- amorphous oxide of In and Ga in the atomic ratio 1:2, O atom (bonded to 2 In and 2 Ga at 2.00 to 2.36 Å), defect-free, quenched sample 8: LAK on r2SCAN geometries (remark: such values missed their lab check; a learned potential made the glass) quadrupole coupling C_Q of ¹⁷O -2.69 MHz
- In-Ga-Zn oxide (amorphous, 1:4:1 metal atomic ratio), O atom (bonded to 1 In and 2 Ga; 3.73 Å from the defect) at interstitial H (charge -1; as a hydroxyl; nearest metals Ga at 2.4 Å, In at 2.4 Å, Ga at 2.5 Å, Zn at 2.6 Å and Ga at 2.7 Å): HSE06 on r2SCAN geometries (remark: such values missed their lab check; a learned potential made the glass; metals trap two of the electrons, and in HSE06 such forms are almost never as stable as charge +1) quadrupole coupling C_Q of ¹⁷O 6.19 MHz
- In-Ga-Zn oxide (amorphous, 1:1:2 metal atomic ratio), O atom (bonded to 1 Ga and 3 Zn at 1.90 to 2.07 Å), defect-free, quenched sample 8: LAK on r2SCAN geometries (remark: such values missed their lab check; a learned potential made the glass; the sign means little, as η is near 1) quadrupole coupling C_Q of ¹⁷O 3.34 MHz
- In-Ga-Zn oxide (amorphous, 3:2:1 metal atomic ratio), O atom (bonded to 1 In, 1 Ga and 2 Zn; 2.75 Å from the defect) at an O vacancy holding one H (charge -1; as H on metal; the missing O was bonded to 1 In, 2 Ga and 1 Zn; nearest metals Ga at 1.8 Å, In at 1.9 Å, Ga at 2.3 Å, Zn at 2.3 Å and Ga at 3.5 Å): LAK on r2SCAN geometries (remark: such values missed their lab check; a learned potential made the glass; metals trap two of the electrons, and in HSE06 such forms are almost never as stable as charge +1) quadrupole coupling C_Q of ¹⁷O 2.46 MHz
- In-Ga-Zn oxide (amorphous, 1:3:2 metal atomic ratio), O atom (bonded to 1 In and 2 Ga; 3.19 Å from the defect) at an O vacancy (charge +2; the missing O was bonded to 1 In and 2 Ga; nearest metals In at 2.2 Å, Ga at 2.4 Å, Ga at 2.8 Å, Ga at 2.9 Å and Zn at 3.0 Å): LAK on r2SCAN geometries (remark: such values missed their lab check; a learned potential made the glass) quadrupole coupling C_Q of ¹⁷O 3.58 MHz
- amorphous oxide of In and Ga in the atomic ratio 1:5, O atom (bonded to 3 Ga; 2.76 Å from the defect) at an O vacancy holding one H (charge +1; as H on metal; the missing O was bonded to 4 Ga; nearest metals Ga at 1.9 Å, Ga at 2.1 Å, Ga at 2.5 Å, Ga at 2.7 Å and Ga at 3.0 Å): LAK on r2SCAN geometries (remark: such values missed their lab check; a learned potential made the glass; the structure isn't a minimum in HSE06; includes a lasting rearrangement of the glass) quadrupole coupling C_Q of ¹⁷O 6.50 MHz
- amorphous In-Ga oxide (In:Ga = 2:1), O atom (bonded to 3 In at 2.02 to 2.12 Å), defect-free, quenched sample 7: LAK on r2SCAN geometries (remark: such values missed their lab check; a learned potential made the glass) quadrupole coupling C_Q of ¹⁷O 4.51 MHz
- amorphous oxide of In and Zn in the atomic ratio 2:1, O atom (bonded to 2 In and 2 Zn; 2.89 Å from the defect) at an O vacancy holding one H (charge -1; as H on metal; the missing O was bonded to 2 In and 1 Zn; nearest metals In at 1.4 Å, In at 2.0 Å, Zn at 3.1 Å, Zn at 3.2 Å and In at 3.7 Å): HSE06 on r2SCAN geometries (remark: such values missed their lab check; a learned potential made the glass; metals trap two of the electrons, and in HSE06 such forms are almost never as stable as charge +1; includes a lasting rearrangement of the glass) quadrupole coupling C_Q of ¹⁷O 2.48 MHz
- amorphous oxide of In and Zn in the atomic ratio 5:1, O atom (bonded to 3 In and 1 Zn; 3.88 Å from the defect) at an O vacancy (charge +2; the missing O was bonded to 3 In; nearest metals In at 2.5 Å, In at 2.6 Å, In at 2.6 Å, In at 3.4 Å and In at 3.4 Å): LAK on r2SCAN geometries (remark: such values missed their lab check; a learned potential made the glass) quadrupole coupling C_Q of ¹⁷O 2.46 MHz
- amorphous oxide of Ga and Zn in the atomic ratio 2:1, O atom (bonded to 3 Ga; 2.97 Å from the defect) at an O vacancy (charge +2; the missing O was bonded to 2 Ga and 1 Zn; nearest metals Ga at 2.0 Å, Ga at 2.3 Å, Zn at 2.5 Å, Ga at 3.1 Å and Ga at 3.4 Å): LAK on r2SCAN geometries (remark: such values missed their lab check; a learned potential made the glass; includes a lasting rearrangement of the glass) quadrupole coupling C_Q of ¹⁷O 5.54 MHz
- In-Ga-Zn oxide (amorphous, 3:1:1 metal atomic ratio), O atom (bonded to 2 In, 1 Ga and 1 Zn; 3.50 Å from the defect) at an O vacancy with one H 2.7 Å away (charge -1; as H on metal; the missing O was bonded to 4 In; the metals nearest to the vacant site are In at 1.9 Å, In at 2.3 Å, In at 2.6 Å, In at 2.7 Å and In at 2.8 Å): LAK on r2SCAN geometries (remark: such values missed their lab check; a learned potential made the glass; it may ionize in a larger cell; metals trap two of the electrons, and in HSE06 such forms are almost never as stable as charge +1) quadrupole coupling C_Q of ¹⁷O 2.87 MHz
- amorphous oxide of In and Zn in the atomic ratio 1:5, O atom (neighbours Zn at 1.99 Å (which has 4 O), Zn at 2.00 Å (4 O), In at 2.09 Å (4 O), In at 2.23 Å (5 O); 2.73 Å from the defect) at interstitial H (charge -1; as H on metal; nearest metals In at 1.8 Å, Zn at 2.7 Å, In at 2.8 Å, Zn at 2.9 Å and Zn at 2.9 Å): HSE06 on r2SCAN geometries (remark: such values missed their lab check; a learned potential made the glass; usually not the lowest form at this charge; includes a lasting rearrangement of the glass) quadrupole coupling C_Q of ¹⁷O 3.21 MHz, field-gradient asymmetry η 0.38
- low-density a-InGaZnO4 (ρ = 4.75 g/cm³), O atom (bonded to 2 In and 1 Ga; 3.32 Å from the defect) at an O vacancy holding one H (charge +1; as H on metal; the missing O was bonded to 2 In and 1 Ga; nearest metals Ga at 1.7 Å, In at 2.2 Å, In at 2.3 Å, Ga at 3.0 Å and Zn at 3.1 Å): LAK on r2SCAN geometries (remark: such values missed their lab check; a learned potential made the glass; the sign means little, as η is near 1) quadrupole coupling C_Q of ¹⁷O -4.20 MHz
- amorphous Ga-Zn oxide (Ga:Zn = 5:1), O atom (bonded to 3 Ga; 2.97 Å from the defect) at an O vacancy (charge +2; the missing O was bonded to 3 Ga; nearest metals Ga at 1.9 Å, Ga at 2.6 Å, Ga at 2.8 Å, Ga at 3.0 Å and Ga at 3.0 Å): LAK on r2SCAN geometries (remark: such values missed their lab check; a learned potential made the glass; includes a lasting rearrangement of the glass) quadrupole coupling C_Q of ¹⁷O 4.71 MHz
- In-Ga-Zn oxide (amorphous, 5:1:3 metal atomic ratio), O atom (bonded to 3 In and 1 Zn; 3.04 Å from the defect) at an O vacancy with one H 2.4 Å away (charge -1; as H on metal; the missing O was bonded to 2 In, 1 Ga and 1 Zn; the metals nearest to the vacant site are In at 1.5 Å, In at 1.8 Å, Zn at 2.6 Å, Ga at 2.9 Å and Zn at 3.7 Å): LAK on r2SCAN geometries (remark: such values missed their lab check; a learned potential made the glass; it may ionize in a larger cell; metals trap two of the electrons, and in HSE06 such forms are almost never as stable as charge +1) quadrupole coupling C_Q of ¹⁷O -1.37 MHz
- In-Ga-Zn oxide (amorphous, 1:1:4 metal atomic ratio), O atom (bonded to 1 Ga and 3 Zn; 3.43 Å from the defect) at an O vacancy with one H 4.2 Å away (charge -1; as H on metal; the missing O was bonded to 4 Zn; the metals nearest to the vacant site are Zn at 1.5 Å, Zn at 1.7 Å, In at 2.1 Å, Zn at 2.7 Å and Zn at 3.3 Å): HSE06 on r2SCAN geometries (remark: such values missed their lab check; a learned potential made the glass; it may ionize in a larger cell; metals trap two of the electrons, and in HSE06 such forms are almost never as stable as charge +1) quadrupole coupling C_Q of ¹⁷O -2.35 MHz
- amorphous In-Ga oxide (In:Ga = 1:1), O atom (bonded to 2 In and 1 Ga; 3.10 Å from the defect) at an O vacancy holding one H (charge +1; as H on metal; the missing O was bonded to 1 In and 2 Ga; nearest metals Ga at 1.6 Å, In at 2.2 Å, Ga at 2.8 Å, In at 3.4 Å and Ga at 3.6 Å): LAK on r2SCAN geometries (remark: such values missed their lab check; a learned potential made the glass; includes a lasting rearrangement of the glass) quadrupole coupling C_Q of ¹⁷O 4.44 MHz
- amorphous oxide of Ga and Zn in the atomic ratio 1:5, O atom (bonded to 4 Zn; 2.77 Å from the defect) at interstitial H (charge -1; as a hydroxyl; nearest metals Zn at 2.4 Å, Zn at 2.5 Å, Zn at 2.6 Å, Zn at 2.6 Å and Zn at 2.8 Å): r2SCAN (remark: such values missed their lab check; a learned potential made the glass; it may ionize in a larger cell; metals trap two of the electrons, and in HSE06 such forms are almost never as stable as charge +1; includes a lasting rearrangement of the glass) quadrupole coupling C_Q of ¹⁷O 3.95 MHz, field-gradient asymmetry η 0.52
- In-Ga-Zn oxide (amorphous, 2:1:3 metal atomic ratio), O atom (bonded to 1 In and 3 Zn; 3.15 Å from the defect) at an O vacancy holding one H (charge -1; as H on metal; the missing O was bonded to 2 In and 2 Zn; nearest metals Zn at 1.8 Å, Zn at 1.9 Å, In at 2.4 Å, In at 3.1 Å and Zn at 3.5 Å): LAK on r2SCAN geometries (remark: such values missed their lab check; a learned potential made the glass; the structure isn't a minimum in HSE06; it may ionize in a larger cell; metals trap two of the electrons, and in HSE06 such forms are almost never as stable as charge +1) quadrupole coupling C_Q of ¹⁷O -1.95 MHz
- In-Ga-Zn oxide (amorphous, 2:3:1 metal atomic ratio), O atom (bonded to 2 In and 1 Ga at 1.83 to 2.21 Å), defect-free, quenched sample 3: LAK on r2SCAN geometries (remark: such values missed their lab check; a learned potential made the glass) quadrupole coupling C_Q of ¹⁷O -3.80 MHz
- amorphous In-Ga oxide (In:Ga = 3:1), O atom (bonded to 4 In; 2.90 Å from the defect) at an O vacancy holding two H (charge +2; as one H on metal and a hydroxyl; the missing O was bonded to 4 In; nearest metals In at 2.2 Å, In at 2.2 Å, In at 2.2 Å, In at 2.7 Å and In at 3.8 Å): r2SCAN (remark: such values missed their lab check; a learned potential made the glass) quadrupole coupling C_Q of ¹⁷O -1.97 MHz, field-gradient asymmetry η 0.17
- In-Ga-Zn oxide (amorphous, 1:3:6 metal atomic ratio), O atom (bonded to 2 Ga and 1 Zn; 2.66 Å from the defect) at an O vacancy holding two H (charge +2; as one H on metal and a hydroxyl; the missing O was bonded to 4 Zn; nearest metals Zn at 1.8 Å, Zn at 2.1 Å, Zn at 2.7 Å, Zn at 2.9 Å and Ga at 3.5 Å): r2SCAN (remark: such values missed their lab check; a learned potential made the glass) quadrupole coupling C_Q of ¹⁷O 5.71 MHz, field-gradient asymmetry η 0.31
- In-Ga-Zn oxide (amorphous, 10:1:1 metal atomic ratio), O atom (bonded to 3 In and 1 Ga; 3.45 Å from the defect) at an O vacancy with one H 2.1 Å away (charge -1; as H on metal; the missing O was bonded to 3 In and 1 Zn; the metals nearest to the vacant site are In at 1.6 Å, In at 1.8 Å, Zn at 2.4 Å, In at 2.8 Å and In at 3.5 Å): LAK on r2SCAN geometries (remark: such values missed their lab check; a learned potential made the glass; it may ionize in a larger cell; metals trap two of the electrons, and in HSE06 such forms are almost never as stable as charge +1) quadrupole coupling C_Q of ¹⁷O 2.78 MHz
- amorphous oxide of Ga and Zn in the atomic ratio 1:2, O atom (bonded to 1 Ga and 2 Zn; to 1 Ga and 3 Zn without the defect; 2.11 Å from the defect) at an O vacancy (charge +2; the missing O was bonded to 1 Ga and 3 Zn; nearest metals Zn at 2.1 Å, Ga at 2.3 Å, Zn at 2.5 Å, Zn at 2.7 Å and Zn at 2.9 Å): LAK on r2SCAN geometries (remark: such values missed their lab check; a learned potential made the glass; includes a lasting rearrangement of the glass; the sign means little, as η is near 1) quadrupole coupling C_Q of ¹⁷O -3.33 MHz